Simulation summary

Formula & Case & Theory & Remark & Net Bader charge per area of the lower ZrN [e/nm²] & Net Bader charge per area of the upper W [e/nm²] \\
\hline
the rock-salt ZrN(001) / bcc W(110) junction & listed from the bottom up, matched at 4:6 surface cells, strained by up to 1.8%, each crystal's close-packed rows turned from the last one's by 11° & DFT-r2SCAN & an idealized interface & 1.6 & -1.6 \\